Simulation summary

r2SCAN+D3(BJ)-ATM gives a H_i^0 center in Ge9Si (I-4, no. 82) (40-atom cell, Si-rich) (remark: doubtful) a formation energy of 1.63 eV. LDA predicts that a P_i^0 center in InGa5P6 (R3, no. 146) (24-atom cell, from the pure elements) (remark: doubtful: it includes the strain energy of another functional's geometry) has a formation energy of 2.61 eV. optB88-vdW predicts that a V_O^0 center (site 2 of 2) in MgCO3 (P321, no. 150) (45-atom cell, from the pure elements) (remark: doubtful: it includes the strain energy of another functional's geometry) has a formation energy of 4.96 eV. PET-OMAD-S (machine-learned potential) gives a V_In^0 center (next to 1 N) in In3Ga3N4As2 (Cm, no. 8) (36-atom cell, from the pure elements) a formation energy of -0.07 eV.